Computed values

compound	case	functional	remark	intrinsic domain-wall motion barrier (no defect) for the same wall area [eV]
vacant O site at the 180° domain wall lying in the (010) plane of the polar o-phase (Pca2₁) of HfO2	with the tetragonal pattern reversed and the polar layers in register, which is locally Pbca, at +1% biaxial strain across the polar axis, charge +2, defect at (0.25, 0.25, 0.25) of the non-polar parent's cell, 4-fold O site, one defect per 53 Å² of wall, wall moving with oxygen crossing the cation plane	r2SCAN+rVV10	not checked against measurements	0.860
yttrium replacing hafnium paired with a vacancy of oxygen at the 180-degree domain wall on (010) in polar orthorhombic (Pca21) Hf0.5Zr0.5O2	X2^- mode changes sign across the DW, polar layers unshifted (locally Pbca), [001] layered cation ordering, q = +1, pair at (0, 0, 0) and (0.25, -0.25, 0.25) in the nonpolar reference cell, O_3c site, 1 pair/53 Å² of DW, DW motion by O shifts across the cation plane	HSE06 on r2SCAN+rVV10 geometries	not checked against measurements	0.849
magnesium substituting for aluminum at the 180-degree domain wall on (10-10) in wurtzite AlN	zigzag IDB*, +2% biaxial strain perpendicular to c, q = -1, 93 Å² of wall per defect, moving wall constrained to stay flat	r2SCAN+rVV10	not checked against measurements	2.525
a vacancy of O at the 180° domain wall on (100) in tetragonal PbTiO3	with a and b clamped to SrTiO3, charge +2, defect at (0.5, 0.5, 0) of the non-polar parent's cell, one defect per 65 Å² of wall, wall moving held flat	PBEsol on r2SCAN+rVV10 geometries	not checked against measurements	0.317
lanthanum replacing hafnium paired with a vacancy of oxygen at the 180-degree domain wall on (100) in polar orthorhombic (Pca21) HfO2	with the tetragonal pattern reversed and the polar layers in register, charge +1, defect at (0, 0, 0) and (-0.25, -0.25, -0.25) of the non-polar parent's cell, 3-fold O site, one defect per 51 Å² of wall, wall moving with oxygen crossing the cation plane	r2SCAN on r2SCAN+rVV10 geometries	not checked against measurements	0.090
Y-for-Zr substitution at the (010)-plane 180° ferroelectric domain wall in o-phase (Pca2_1) ZrO2	DW type: locally Pbca with tetragonal pattern inverted and no polar-layer offset, charge: -1, defect position in nonpolar parent cell: (0, 0, 0), DW area per defect: 54 Å², DW motion: O through the cation plane	LDA on r2SCAN+rVV10 geometries	not checked against measurements	0.690
germanium substituting for gallium at the 180-degree domain wall on (10-10) in wurtzite GaN	zigzag-type IDB*, defect charge state +1, defect coverage of one per 99 Å² of wall, planar wall displacement	r2SCAN on r2SCAN+rVV10 geometries	not checked against measurements	3.418
vacant O site at the 180° domain wall lying in the (100) plane of the polar o-phase (Pca2₁) of ZrO2	with the tetragonal pattern reversed and the polar layers in register, charge 0, defect at (0.25, 0.75, 0.25) of the non-polar parent's cell, 3-fold O site, one defect per 51 Å² of wall, wall moving with oxygen crossing the cation plane	HSE06 on r2SCAN+rVV10 geometries	not checked against measurements	0.079
Y-for-Hf substitution at the (100)-plane 180° ferroelectric domain wall in o-phase (Pca2_1) HfO2	with the tetragonal pattern reversed and the polar layers in register, charge -1, defect at (0, 0, 0) of the non-polar parent's cell, one defect per 51 Å² of wall, wall moving with oxygen crossing the cation plane	r2SCAN+rVV10	not checked against measurements	0.097
vacant O site at the 180° domain wall lying in the (010) plane of the polar o-phase (Pca2₁) of Hf0.5Zr0.5O2	Pbca-like wall with tetragonal mode reversed and polar layers in registry, layered cation order along c, q = +1, defect at (0.25, 0.75, 0.25) in the nonpolar parent cell, 3-fold coordinated O site, one defect per 53 Å² of wall, wall motion with O passing through the cation plane	PBEsol on r2SCAN+rVV10 geometries	not checked against measurements	0.729
vacant N site at the (21-30)-oriented 180° domain wall in w-AlN	charge state +1, one defect per 82 Å² of an IDB* kinked every 2½ cells, wall step displacing the kinks, +2% biaxial strain perpendicular to the polarization	HSE06 on r2SCAN+rVV10 geometries	not checked against measurements	0.824
a vacancy of N at the 180° domain wall on (10-10) in wurtzite GaN	the zigzag inversion boundary IDB*, charge +1, one defect per 99 Å² of wall, wall moving held flat	r2SCAN+rVV10	not checked against measurements	3.439
(Sc_Al, V_N) defect pair at the 180° domain wall parallel to (21-30) in hexagonal wurtzite AlN	kinked IDB*, kink spacing 2½ cells, migrating by kink motion, charge state +1, defect at fractional coordinates (0.333, 0.667, 0) and (0.333, 0.667, -0.5) of the nonpolar parent cell, one defect per 82 Å² of wall	r2SCAN on r2SCAN+rVV10 geometries	not checked against measurements	1.027
lanthanum replacing hafnium paired with a vacancy of oxygen at the 180-degree domain wall on (100) in polar orthorhombic (Pca21) Hf0.5Zr0.5O2	with the tetragonal pattern reversed and the polar layers in register, cations ordered in planes that alternate along c, charge +1, defect at (0, 0, 0) and (0.25, -0.25, -0.25) of the non-polar parent's cell, 3-fold O site, one defect per 51 Å² of wall, wall moving with oxygen crossing the cation plane	r2SCAN on r2SCAN+rVV10 geometries	not checked against measurements	0.105
O–H⁺ bonded proton at the (100)-plane 180° domain wall in Pca2₁ orthorhombic ZrO2	with the tetragonal pattern reversed and the polar layers in register, charge +1, defect at (0.25, 0.25, 0.25) of the non-polar parent's cell, 4-fold O site, one defect per 51 Å² of wall, wall moving with oxygen crossing the cation plane	HSE06 on r2SCAN+rVV10 geometries	not checked against measurements	0.079
aluminum replacing zirconium paired with a vacancy of oxygen at the 180-degree domain wall on (010) in polar orthorhombic (Pca21) ZrO2	Pbca-type wall reversing the tetragonal pattern but keeping polar-layer registry, q = +1 complex involving a 3-coordinate O site, at (0, 0, 0) and (0.25, -0.25, 0.25) in the paraelectric parent cell, one per 54 Å² of wall, switching path with O going through the cation plane	LDA on r2SCAN+rVV10 geometries	not checked against measurements	0.690
beryllium substituting for aluminum at the 180-degree domain wall on (10-10) in wurtzite AlN	zigzag-type IDB*, defect charge state -1, defect coverage of one per 93 Å² of wall, planar wall displacement	LDA on r2SCAN+rVV10 geometries	not checked against measurements	2.976
N-for-O substitution at the (010)-plane 180° ferroelectric domain wall in o-phase (Pca2_1) Hf0.5Zr0.5O2	Pbca-like wall with tetragonal mode reversed and polar layers in registry, layered cation order along c, q = -1, defect at (0.25, 0.25, 0.25) in the nonpolar parent cell, 4-fold coordinated O site, one defect per 53 Å² of wall, wall motion with O passing through the cation plane	HSE06 on r2SCAN+rVV10 geometries	not checked against measurements	0.849
Si-for-Hf substitution at the (010)-plane 180° ferroelectric domain wall in o-phase (Pca2_1) Hf0.5Zr0.5O2	with the tetragonal pattern kept and the polar layers in register, cations ordered in planes that alternate along c, at +1% biaxial strain across the polar axis, charge 0, defect at (0, 0, 0) of the non-polar parent's cell, one defect per 53 Å² of wall, wall moving with oxygen staying in its cation tetrahedron	r2SCAN on r2SCAN+rVV10 geometries	not checked against measurements	0.203
W-for-Hf substitution at the (100)-plane 180° ferroelectric domain wall in o-phase (Pca2_1) Hf0.5Zr0.5O2	with the tetragonal pattern reversed and the polar layers in register, cations ordered in planes that alternate along c, charge +2, defect at (0, 0, 0) of the non-polar parent's cell, one defect per 51 Å² of wall, wall moving with oxygen crossing the cation plane	PBEsol on r2SCAN+rVV10 geometries	not checked against measurements	0.116
O–H⁺ bonded proton at the (100)-plane 180° domain wall in Pca2₁ orthorhombic HfO2	with the tetragonal pattern reversed and the polar layers in register, charge +1, defect at (0.25, 0.75, 0.25) of the non-polar parent's cell, 3-fold O site, one defect per 51 Å² of wall, wall moving with oxygen crossing the cation plane	LDA on r2SCAN+rVV10 geometries	not checked against measurements	0.124
F-for-O substitution at the (010)-plane 180° ferroelectric domain wall in o-phase (Pca2_1) HfO2	3-coordinate O site, defect at (0.25, 0.75, 0.25) of the nonpolar prototype cell, charge state +1, one per 53 Å² of a Pbca-type wall that reverses the tetragonal pattern, keeps polar-layer registry and moves with O crossing the cation plane	HSE06 on r2SCAN+rVV10 geometries	not checked against measurements	0.930
Mg-for-Hf substitution at the (010)-plane 180° ferroelectric domain wall in o-phase (Pca2_1) Hf0.5Zr0.5O2	opposite sign of tetragonal distortion in the two domains, no polar-layer offset, local Pbca structure, cations layered along [001], defect of charge -2 at fractional coordinates (0, 0, 0) of the paraelectric parent, wall area 53 Å² per defect, oxygen crosses the cation plane as the wall moves	r2SCAN on r2SCAN+rVV10 geometries	not checked against measurements	0.774
lithium substituting for aluminum at the 180-degree domain wall on (10-10) in wurtzite AlN	zigzag-type IDB*, defect charge state -2, defect coverage of one per 93 Å² of wall, planar wall displacement	r2SCAN+rVV10	not checked against measurements	3.109